{"formula": "AlInSb2", "sg": "R-3m, No. 166", "xc": "LDA", "enthalpy of formation [eV/atom]": -0.02}
{"formula": "AlBe2N2Cl", "sg": "P-6m2, No. 187", "xc": "PBEsol", "remark": "doubtful", "electron band mass [mₑ]": 0.55}